First-principles data

Calculations on one Mo atom on free-standing monolayer 1T-PtSe2 with two Se vacancies, one in each face and as close as they can be with HSE06+rVV10 on r2SCAN+rVV10 geometries (remark: not checked against measurements; may not be converged; a trap on the path costs more to leave; leaving the opening costs more) yield an out-of-plane migration barrier through the layer from the landing site of 0.93 eV.
With r2SCAN meta-GGA, we obtain for an O atom (bonded to 4 In; 3.69 Å from the defect) at an O vacancy holding two H (charge +2; as one H on metal and a hydroxyl; the missing O was bonded to 3 In and 1 Zn; nearest metals Zn at 1.9 Å, In at 2.2 Å, In at 2.2 Å, In at 2.7 Å and Zn at 3.3 Å) in a-In-Zn-O (cation ratio In:Zn = 1:1) (remark: not checked against measurements; a learned potential made the glass; the structure isn't a minimum in HSE06; without the cell's charged background, about 0.2 eV higher per unit of positive charge; with the core hole its sign may differ) an initial-state O 1s binding energy relative to the average for oxygen in the defect-free film of -0.07 eV and an initial-state contribution to the O 1s binding energy shift, referenced to the same atom with no defect present of 0.02 eV.